Ni4PdCo2 (R3m, No. 160), (11-20) surface plane, 3.8 Å thick; DFT (r2SCAN); net moment 1.08 μB per atom
EuH2 (Pnma), (010) surface, 5.4 Å film; PBEsol+U+SOC; net moment 2.32 μB per atom
NiRb2Cl5 (I4mm, No. 107), (100) surface plane, 10.5 Å thick; hybrid DFT (HSE06); net moment 0.12 μB per atom
CrIn2ScO6 (R3, No. 146); mBJ; net moment 0.30 μB per atom